Calculated properties

When a Fe₃Co₂(0001) slab [R3̄m, no. 166] is calculated with r²SCAN, the E_surf is 2.62 J/m^2.